{"formula": "Rb2NbVO2I8", "sg": "P-1, No. 2", "xc": "rev-vdW-DF2", "magnetization M [μB per atom]": 0.0}
{"formula": "HfCrP", "sg": "Pnma, No. 62", "case": "(001) facet, d_slab = 11.2 Å", "xc": "PBEsol+SOC", "magnetization M [μB per atom]": 0.1}
{"formula": "FePt4Pd", "sg": "P4/mmm, No. 123", "case": "(110) facet, d_slab = 7.7 Å", "xc": "r2SCAN", "magnetization M [μB per atom]": 0.8}
{"formula": "Co3Ru3Ni2Cu6", "sg": "Amm2, No. 38", "xc": "N12", "magnetization M [μB per atom]": 0.2}
{"formula": "Mn3Ir", "sg": "Pm-3m, No. 221", "xc": "r2SCAN", "remark": "doubtful", "magnetization M [μB per atom]": 3.1}
{"formula": "Fe5GaSn2", "sg": "Cmmm, No. 65", "xc": "r2SCAN", "magnetization M [μB per atom]": 1.5}
{"formula": "MnPt4Ni5", "sg": "P4/m", "xc": "PBEsol", "magnetization M [μB per atom]": 0.8}
{"formula": "Cu2Co2Cl6IBr", "sg": "P1, No. 1", "xc": "HSE12", "magnetization M [μB per atom]": 0.7}
{"formula": "UPO4Cl", "sg": "Cmcm, No. 63", "xc": "MS-PBEl", "magnetization M [μB per atom]": 0.3}
{"formula": "CrRh5", "sg": "Cmmm", "case": "(010) surface, 22.4 Å film", "xc": "r2SCAN", "magnetization M [μB per atom]": 0.2}
{"formula": "awaruite (Ni3Fe)", "expt.": "saturation moment per atom 1.2 μB (Cu3Au type, ordered, approximate)", "xc": "LDA (VWN)", "magnetization M [μB per atom]": 1.2}
{"formula": "BaMn2Bi2", "sg": "I4/mmm, No. 139", "xc": "HSE06", "remark": "not the ground state", "magnetization M [μB per atom]": 1.9}
{"formula": "BaY2NiO5", "sg": "Immm, No. 71", "case": "(100) facet, d_slab = 5.6 Å", "xc": "HSE06", "remark": "not the ground state; doubtful: two programs disagree under PBEsol", "magnetization M [μB per atom]": 0.2}
{"formula": "FeCo3Ni3", "sg": "P63/m, No. 176", "xc": "HSE06", "magnetization M [μB per atom]": 1.5}
{"formula": "Sr2FeNbO6", "sg": "P21/c", "case": "(010) surface, 11.1 Å film", "xc": "PBEsol", "remark": "not the ground state", "magnetization M [μB per atom]": 0.5}
{"formula": "MnSe", "sg": "P63mc", "case": "(10-10) surface, 7.2 Å film", "xc": "HSE06", "remark": "not the ground state", "magnetization M [μB per atom]": 2.5}